Simulation summary

With r2SCAN with semicore states, we obtain for an In atom (bonded to 5 O at 2.08 to 2.31 Å) in low-density non-crystalline InGaZnO₄ (mass density 4.75 g/cm³) (defect-free, melt-quenched sample 4) (remark: such values missed their lab check, which had only other elements; a learned potential made the glass) a ¹¹⁵In NMR quadrupolar coupling parameter C_Q of 321 MHz. Calculations on a freestanding HfO₂ membrane with (001) faces and 6 cation layers, derived from the monoclinic P21/c polymorph (2×1 cell, bare, doped with 2 La for Hf and 1 O vacancy per 53 Å² cell, dopants in the outermost cation layer) with LDA on r2SCAN+rVV10 geometries (remark: not checked against measurements; includes a lasting rearrangement of the host) yield an energy of solution of lanthanum from hexagonal La₂O₃, forming monoclinic HfO₂ of -1.075 eV per La and a dopant-induced shift in the vacuum-level step ΔE_vac (dopant side minus far side) of -1.75 eV. Calculations on the gas-phase dissociation SeCl(NCO) → SeCl + NCO with B2GP-PLYP-D3(BJ)//ωB97X-D3(BJ) (remark: not checked against measurements) yield a BDE at 0 K of 2.55 eV. With optB88-vdW//rev-vdW-DF2, we obtain for NH adsorbed on W(110) (remark: the same calculation in rev-vdW-DF2 missed its lab check) a formation energy ΔE_f with respect to gaseous NH₃ and H₂ of -1.60 eV. Calculations on the reaction Si2H6(g) → Si2H5* + H* (dissociative adsorption; Si2H5 goes to the Ge atom and H to the Sn atom) at the two atoms of one dimer (bare Ge and bare Sn) on otherwise H-terminated Ge(001)-(2×1) (periodic surface cell, 2.56 nm²) with rev-vdW-DF2//r2SCAN+rVV10 (remark: r2SCAN+rVV10 missed its lab check on barriers; a lower path may exist) yield an E_a (relative to the adsorbed state) of 0.81 eV, an apparent activation energy (TS relative to the separated reactants) of 0.42 eV, an activation energy of the reverse reaction of 1.40 eV and a ΔE‡_overall, largest rise from any state to a subsequent one of 0.81 eV. Calculations on dicarbonyl(cyclopentadienyl)(ethyl)ruthenium adsorbed on model SiOCH: methylated a-SiO₂, 2.8 Si-CH₃ nm⁻², 1.4 OH nm⁻² (simulation cell cross-section 1.45 nm²) with r2SCAN+rVV10 (remark: not checked against measurements; one patch of a glass that a learned potential made; the slab may have a lower form) yield a molecular E_ads, negative for exothermic adsorption of -0.77 eV. With B2GP-PLYP-D3(BJ)//ωB97X-D3(BJ), we obtain for the gas-phase dissociative ionization e⁻ + AsCl2(SMe) → AsCl2⁺ + SMe + 2 e⁻ (remark: not checked against measurements) a reaction threshold energy from thermochemistry at 0 K of 11.08 eV. With HSE06 ΔSCF on r2SCAN+rVV10 geometries, we obtain for a Hf atom (in C9H24HfN3; bonded to 3 N, and to Si of the surface) of the adsorbed product of the step Si-H* + Hf(NEtMe)4 → Si-Hf(NEtMe)3* + HNEtMe on Si(111), with one H on each top Si atom (coverage 0.87 per nm²) (remark: not checked against measurements; the product may have lower forms; less sure for a transition metal in a compound) a ΔE_B(Hf 4f7/2) relative to Hf with 4 N nearest neighbors in gas-phase Hf(NEtMe)4 of 0.11 eV. With DFT (PBEsol), we obtain for HfO₂ (Pbcn, SG 60) with cadmium at 3.12% of cation sites, charge neutrality being kept by oxygen vacancies at 1.56% of oxygen sites (cell and ions relaxed to zero stress, single Hf₃₁CdO₆₃ SQS cell) (remark: not checked against measurements) a ΔE vs. Pca2_1 of 79.5 meV per formula unit. With transition-state theory on rev-vdW-DF2//r2SCAN+rVV10, we obtain for dimethylbis(methylcyclopentadienyl)hafnium adsorbed on AlN(0001) slab in which three of every four top aluminum atoms carry NH₂ and the fourth carries NH₃ (1.00 nm² slab cell, gas phase at 10 Pa) (remark: not checked against measurements; the polar slab has an unscreened field) a log10(equilibrium coverage) of the molecularly adsorbed species at 250 °C, as a fraction of sites and with reactions neglected of -8.1. Calculations on the solution-phase reaction H₂O₂ + [Sn(OH)₆]²⁻ → H₂O + [Sn(HO₂)(OH)₅]²⁻ (solvent: water) (ligand, in any protonation state: peroxide) with LC-ωPBE-D3(BJ)/SMD//B3LYP-D4 with no outer waters (remark: not checked against measurements, and ωB97M-V/SMD's mean absolute error on binding constants is 8.1 log units) yield a logarithmic equilibrium constant log K at 25 °C of 2.1. Calculations on the reaction Hf(N(CH3)2)(NH2)* → Hf(N(CH3)2)* + NH2* on Hf/N-terminated HfN(100) with rev-vdW-DF2 (remark: this method missed its lab check; the program warned about an electronic state; the top lies below the separated reactants or products) yield an E_a from the adsorbed reactant of 1.38 eV. Calculations on the reaction C11H19O2* + H* → Hthd at a full inhibitor layer of 2,2,6,6-tetramethyl-3,5-heptanedione (enol) (bound by Hthd + OH* → C11H19O2* + H2O; 1.7 per nm²) on amorphous HfO₂ surface bearing 6.7 OH groups per nm² (simulation cell cross-section 1.19 nm²) with transition-state theory on r2SCAN+rVV10 (remark: this method missed its lab check on layers' densities and losses; one patch of a glass that a learned potential made) yield an Arrhenius activation energy of the forward reaction at 250 °C of 1.22 eV, a log₁₀(A_f/s⁻¹) at 250 °C of 12.9, a log10(k_f/s⁻¹) at 250 °C of 1.2, a log k_b (base 10, backward reaction, s⁻¹) at 250 °C of 10.9, a −k_B d ln k_des/d(1/T) of the gaseous product at 250 °C of 0.90 eV and a base-10 logarithm of the Arrhenius A factor for release of the gaseous product from the surface, in s⁻¹, at 250 °C of 18.6. Calculations on an N atom (bonded to O and Co, and to Si and Co of the surface) of intact adsorbed Co(CO)3(NO) on clean CoSi₂(111) surface with Si–Co–Si trilayer termination (coverage 0.91 × 10¹⁴ cm⁻²) with r2SCAN on r2SCAN+rVV10 geometries (remark: at best metastable, as a reacted form is lower) yield a net Bader charge of the nitrogen atom in the ground state of -0.83 e, a net Bader charge of the core-ionized nitrogen atom, core-hole charge included of -0.83 e and a gain in QTAIM electron population of the adsorbate due to the core hole (exaggerates the charge transfer) of 0.81. Calculations on an isolated pair of neutral La and Lu atoms (lowest electronic state found, relative to the separate atoms) with scalar-relativistic CCSD(T) (remark: not checked against measurements) yield an E_int at R = 1.2 Å of 126.2 eV, an E_int at R = 1.3 Å of 83.96 eV, an E_int at R = 1.4 Å of 55.82 eV, an E_int at R = 1.5 Å of 37.26 eV, an E_int at R = 1.6 Å of 24.95 eV and an E_int at R = 1.8 Å of 10.97 eV. With B2GP-PLYP-D3(BJ)//ωB97X-D3(BJ), we obtain for gaseous Ge(OH) (name: hydroxogermanium) (remark: not checked against measurements) a vertical ionization energy of 7.08 eV, an adiabatic ionization energy (AIE) of 6.82 eV, a vertical electron affinity EA_v of 0.42 eV, an adiabatic electron affinity (EA_a) of 0.55 eV and a vertical electron detachment energy of the anion of 0.64 eV. With r2SCAN-D4//ωB97X-D3(BJ), we obtain for the gas-phase dissociative ionization e⁻ + GaEt2Cl → GaEtCl + C2H5⁺ + 2 e⁻ (remark: not checked against measurements) a reaction threshold energy from thermochemistry at 0 K of 10.95 eV. Calculations on an O atom (bonded to 3 In at 2.03 to 2.10 Å) in amorphous mixed oxide of indium, gallium and zinc in the atomic proportions 3:1:1 (defect-free, melt-quenched sample 2) with r2SCAN with semicore states (remark: such values missed their lab check; a learned potential made the glass) yield a nuclear quadrupole coupling constant C_Q of ¹⁷O of 4.93 MHz. Calculations on AlCl₃* + ScCl₃* -> AlCl₄* + ScCl₂* on Al/Sc-terminated Al₃Sc (111) with optB88-vdW//rev-vdW-DF2 (remark: the same calculation in rev-vdW-DF2 missed its lab check; only an estimate, as no saddle converged; further bonds break past the saddle; the top lies below the separated reactants or products) yield an activation barrier from reactants adsorbed at infinite separation of 0.37 eV. Calculations on CCCCC on the (110) surface of molybdenum with RPBE//rev-vdW-DF2 (remark: the same calculation in rev-vdW-DF2 missed its lab check) yield a formation energy ΔE_f with respect to gaseous CH₄ and H₂ of 7.25 eV. With hybrid DFT (HSE06), we obtain for Mo on the In site (Mo(In)) in cubic In₂O₃ (Wyckoff 24d, CN = 6 (O), d_avg = 2.19 Å, μ_i = μ_i(elemental phase)) (remark: a lower state may be missing; a hybrid suits this metal reservoir poorly; not checked against measurements) a defect formation energy with E_F halfway between the VBM and CBM of -2.88 eV, a lowest-formation-energy charge state at midgap of 3 e, a formation energy at the VBM for charge state +3 of -6.79 eV, a formation energy at the VBM for charge state +2 of -5.18 eV and a formation energy at the VBM for charge state +1 of -2.91 eV. Calculations on a C interstitial (Cᵢ) in beta-Ga₂O₃ (overall spin moment 1 μB when the defect charge is -1, 0 μB when it is -2) with DD-r2SCAN (remark: the host also self-traps holes; such values missed their lab check) yield an emission linewidth at 0 K for hole capture by the -2 charge state of 0.56 eV. With rev-vdW-DF2, we obtain for MeNH2 adsorbed on bare Ir(111) (coverage 0.98 per nm², intact) a shortest bond from adsorbate N to surface Ir of 2.16 Å. Calculations on gaseous Pt(PF3)3 (name: tris(trifluorophosphine)platinum) with binary-encounter-Bethe (BEB) theory on Hartree-Fock orbitals with an ωB97M-V threshold (remark: not checked against measurements; Hartree-Fock's electronic state may differ from DFT's) yield an electron-impact TICS at 70 eV of 18.8 Å², an electron-impact TICS at 100 eV of 19.9 Å², an electron-impact TICS at 200 eV of 18.0 Å², an electron-impact TICS at 500 eV of 11.8 Å² and an electron-impact TICS at 1000 eV of 7.45 Å². Calculations on the reaction hfac* + HI* → Hhfac* + I* on Ru(0001) (Hhfac: hexafluoroacetylacetone (enol), hfac: hexafluoroacetylacetonate) with harmonic transition-state theory on optB88-vdW//rev-vdW-DF2 (remark: the same calculation in rev-vdW-DF2 missed its lab check on barriers) yield a log10 of the site-normalized backward rate constant in s⁻¹ at unit coverages, 300 °C of -1.1. Calculations on an H atom (of a hydroxyl; nearest O at 1.022 and 1.54 Å; its O has Zn at 2.00 Å (which has 5 O), Zn at 2.00 Å (4 O), Zn at 2.02 Å (4 O)) at interstitial H (charge +1; as a hydroxyl; nearest metals Zn at 2.4 Å, Zn at 2.4 Å, Zn at 2.4 Å, Zn at 2.5 Å and Zn at 2.5 Å) in amorphous indium zinc oxide with an atomic In:Zn ratio of 1:5 with LAK on r2SCAN geometries (remark: such values missed their lab check, which had only other elements; a learned potential made the glass) yield a ²H NMR quadrupolar coupling parameter C_Q of 0.138 MHz and an asymmetry parameter of the nuclear quadrupole interaction of 0.04. With r2SCAN with half a core hole, we obtain for an O atom (of a hydroxyl; neighbours Ga at 1.92 Å (which has 4 O), Zn at 2.09 Å (4 O), Zn at 2.14 Å (4 O); H at 1.004 Å; 1.0 Å from the defect) at interstitial H (charge +1; as a hydroxyl; nearest metals Ga at 2.5 Å, Zn at 2.5 Å, Zn at 2.5 Å, Zn at 2.6 Å and Zn at 2.9 Å) in amorphous In-Ga-Zn oxide (In:Ga:Zn = 1:1:4) (1 eV broadening, energy scale calibrated to ZnO's measured peak) (remark: not checked against measurements; a learned potential made the glass) an O K-edge absorption cross section at the 1st of 2 peaks of 1.31 Mb and a σ_abs at O K-edge peak 2 of 2 of 1.55 Mb. With DFT (r2SCAN), we obtain for an O atom (bonded to 3 Ga; 3.27 Å from the defect) at an O vacancy (charge 0; the missing O was bonded to 3 Ga; nearest metals Ga at 1.6 Å, Ga at 1.7 Å, Ga at 2.4 Å, Ga at 2.8 Å and Ga at 3.2 Å) in amorphous mixed oxide of indium, gallium and zinc in the atomic proportions 1:4:1 (remark: not checked against measurements; a learned potential made the glass; with the core hole its sign may differ) an initial-state O 1s binding energy relative to the average for oxygen in the defect-free film of 0.07 eV and an initial-state ΔBE(O 1s) vs. the same atom without the defect of -0.08 eV. Calculations on a Ga atom (bonded to 4 O; to 5 O without the defect; 2.25 Å from the defect) at an O vacancy holding one H (charge +1; as H on metal; the missing O was bonded to 2 In and 2 Ga; nearest metals Ga at 2.0 Å, In at 2.1 Å, Ga at 2.3 Å, In at 2.7 Å and Ga at 3.3 Å) in amorphous indium gallium oxide with an atomic In:Ga ratio of 3:1 with HSE06 on r2SCAN geometries (remark: such values missed their lab check; a learned potential made the glass) yield a quadrupole interaction constant C_Q of the ⁷¹Ga nucleus of 36.7 MHz. Calculations on a Zn atom (bonded to 4 O; 2.54 Å from the defect) at an O vacancy holding one H (charge -1; as H on metal; the missing O was bonded to 2 In, 1 Ga and 1 Zn; nearest metals Zn at 1.8 Å, In at 1.8 Å, Zn at 2.5 Å, In at 2.7 Å and In at 3.5 Å) in amorphous mixed oxide of indium, gallium and zinc in the atomic proportions 4:1:1 with DFT (r2SCAN) (remark: not checked against measurements; a learned potential made the glass; it may ionize in a larger cell; metals trap two of the electrons, and in HSE06 such forms are almost never as stable as charge +1; without the cell's charged background, about 0.2 eV higher per unit of positive charge; with the core hole its sign may differ) yield an initial-state Zn 1s binding energy relative to the average for zinc in the defect-free film of 0.59 eV and an initial-state ΔBE(Zn 1s) vs. the same atom without the defect of 0.42 eV. With harmonic transition-state theory on r2SCAN+rVV10//rev-vdW-DF2, we obtain for the reaction C2H2* → 2 CH* on Co/Si-terminated CoSi(100) (remark: the same calculation in rev-vdW-DF2 missed its lab check on barriers; the slab's lower magnetic state isn't used) a log10 k_f(200 °C) in s⁻¹ of 0.4, a log10 k_f(300 °C) in s⁻¹ of 2.7, a log10 k_f(400 °C) in s⁻¹ of 4.3, a log10 of the site-normalized backward rate constant in s⁻¹ at unit coverages, 300 °C of 0.9 and a log10 of the reaction probability per gas-surface collision at 300 °C of 0.0. With optB86b-vdW on rev-vdW-DF2 geometries, we obtain for one He atom on free-standing pristine monolayer 1H-TaS2 (remark: r2SCAN+rVV10 missed its lab check on the few such cases measured) an E(physisorbed system) − E(clean surface) − E(free adsorbate) of -0.033 eV and a relative energy ΔE at the minimum within the pore (free-gas reference) of 2.41 eV.